Calculated properties

Calculations on Sb substituting for Sn (next to 6 S) in Sn4S7Se [R3m] (1 in 8) with SevenNet-0 (machine-learned potential) yield a substitution energy of 0.7 eV.
With MACE-MPA-0 (machine-learned potential), we obtain for a Hf substitutional on Sn (Hf_{Sn}) in rhombohedral CdSnS3 [R32] (sublattice concentration 1/6) a substitution energy of -3.5 eV.
With PBE, we obtain for a Se substitutional on P (Se_{P}) in tetragonal Zr2Ge2PCl [P4mm] (sublattice concentration 1/4) a substitution energy of -0.6 eV.
Calculations on a Cl substitutional on Se (Cl_{Se}) in tetragonal Sc2O2Se [I4/mmm] (sublattice concentration 1/5) with r²SCAN yield a substitution energy of -0.1 eV.
Calculations on a P substitutional on C (P_{C}) (site 2 of 2) in rhombohedral Hf4C3N [R-3m] (sublattice concentration 1/12) with MACE-MPA-0 (machine-learned potential) yield a substitution energy of 1.1 eV.
With PBE, we obtain for P substituting for Ge (site 1 of 3) in SiGe [P3m1] (1 in 12) (remark: doubtful: it includes the strain energy of another functional's geometry) a substitution energy of 0.3 eV.
Calculations on a Si substitutional on Al (Si_{Al}) in tetragonal AlPO4 [I-4] (sublattice concentration 1/5) with r2SCAN+rVV10 yield a substitution energy of 5.0 eV.
With PBE, we obtain for an In substitutional on Sn (In_{Sn}) in rhombohedral ZnSnO3 [R3c] (sublattice concentration 1/8) a substitution energy of 1.9 eV.
With PBE+D3(BJ), we obtain for a Zn substitutional on Al (Zn_{Al}) in chalcopyrite CuAlTe2 (sublattice concentration 1/8) a substitution energy of 0.3 eV.
With LDA, we obtain for a Ge substitutional on As (Ge_{As}) (site 1 of 6) in monoclinic ordered Ga0.875Al0.125As [Pm] (sublattice concentration 1/16) (remark: doubtful: it includes the strain energy of another functional's geometry) a substitution energy of 1.2 eV.
With PBEsol, we obtain for an As substitutional on P (As_{P}) in tetragonal LiFeP [P4/nmm] (sublattice concentration 1/8) (remark: doubtful: it includes the strain energy of another functional's geometry) a substitution energy of 0.7 eV.
With PET-OMAD-S (machine-learned potential), we obtain for a Hf substitutional on Nb (Hf_{Nb}) in cubic K2NbSbO6 [Fm-3m] (sublattice concentration 1/4) a substitution energy of -1.0 eV.
With r²SCAN, we obtain for a Bi substitutional on Hf (Bi_{Hf}) in orthorhombic HfZrTi2O8 [Cmm2] (sublattice concentration 1/4) (remark: doubtful: two programs disagree under PBEsol) a substitution energy of 8.8 eV.
With PET-MAD-S 1.6+D3(BJ) (machine-learned potential), we obtain for a La substitutional on Hf (La_{Hf}) in monoclinic HfSnS4 [P2/m] (+1.5% biaxial strain in the (100) plane ({0001} of the parent hexagonal lattice), 1 in 4 substituted) a substitution energy of 0.8 eV.
Calculations on a Cl substitutional on S (Cl_{S}) in rhombohedral Sb2STe2 [R3m] (sublattice concentration 1/7) with optB88-vdW yield a substitution energy of -0.6 eV.
With PBE+D3(BJ), we obtain for a S substitutional on As (S_{As}) in tetragonal ordered AlP0.5As0.5 [P-4m2] (sublattice concentration 1/8) (remark: doubtful: it includes the strain energy of another functional's geometry) a substitution energy of -0.2 eV.
Calculations on a Bi substitutional on Te (Bi_{Te}) in tetragonal Mg3Cu2As2Te [P4/mmm] (sublattice concentration 1/4) with PET-MAD-S 1.6 (machine-learned potential) yield a substitution energy of 1.7 eV.
Calculations on a Ga substitutional on Al (Ga_{Al}) in rhombohedral Sc2LaAlO6 [R3] (sublattice concentration 1/4) with SevenNet-0+D3(BJ) (machine-learned potential) yield a substitution energy of 2.8 eV.
With PBE, we obtain for a Zn substitutional on Li (Zn_{Li}) (site 2 of 2) in monoclinic Li2ZrO3 (sublattice concentration 1/12) a substitution energy of 4.0 eV.
Calculations on a Ga substitutional on Zn (Ga_{Zn}) (site 2 of 5) in trigonal MgZn5O6 [P3m1] (sublattice concentration 1/15) with MACE-MPA-0 (machine-learned potential) yield a substitution energy of -0.3 eV.
With PET-OMat-S+D3(BJ) (machine-learned potential), we obtain for Bi substituting for Te (site 1 of 4) in WMo3Se4Te4 [P3m1] (1 in 12) a substitution energy of 1.1 eV.
With WC, we obtain for a Bi substitutional on Zn (Bi_{Zn}) in orthorhombic MgZn2Te3 [Imm2] (sublattice concentration 1/10) (remark: doubtful: it includes the strain energy of another functional's geometry) a substitution energy of 1.8 eV.
Calculations on an I substitutional on S (I_{S}) in hexagonal WS2 [P6_3/mmc] (sublattice concentration 1/16) with PBE+D3(BJ) yield a substitution energy of 2.4 eV.
Calculations on a Zr substitutional on Th (Zr_{Th}) in cubic ThPdSn [F-43m] (sublattice concentration 1/8) with r2SCAN+rVV10 (remark: doubtful: it includes the strain energy of another functional's geometry) yield a substitution energy of 0.6 eV.
Calculations on a Ca substitutional on Y (Ca_{Y}) (site 3 of 3) in monoclinic Y3In2Al2GaN8 [Cm] (sublattice concentration 1/6) with PET-MAD-S 1.6+D3(BJ) (machine-learned potential) yield a substitution energy of 2.1 eV.
Calculations on Pb substituting for Sr in cubic SrTiO3 [Pm-3m] (1 in 8) with SevenNet-0 (machine-learned potential) yield a substitution energy of 4.3 eV.
Calculations on Mn substituting for Ru in TaRuSb [F-43m] (1 in 8) with PET-OMat-S (machine-learned potential) yield a substitution energy of 0.5 eV.
With PBE, we obtain for Y substituting for K in KCuH3 [I4/mcm] (1 in 8) (remark: doubtful: it includes the strain energy of another functional's geometry) a substitution energy of -2.2 eV.
Calculations on Sn substituting for P in InAlPSb [R3m] (1 in 7) with PBEsol yield a substitution energy of 0.5 eV.
Calculations on P substituting for C in TiZrCN [R3m] (1 in 7) with r²SCAN yield a substitution energy of 1.1 eV.
With PET-OMat-S (machine-learned potential), we obtain for Se substituting for Br in CuBrI [P-4m2] (1 in 8) (remark: doubtful: it includes the strain energy of another functional's geometry) a substitution energy of 1.3 eV.
Calculations on a Ge substitutional on Sn (Ge_{Sn}) in tetragonal Hf2SnSiO8 [I-4m2] (sublattice concentration 1/4) with SevenNet-l3i5 (machine-learned potential) yield a substitution energy of -1.7 eV.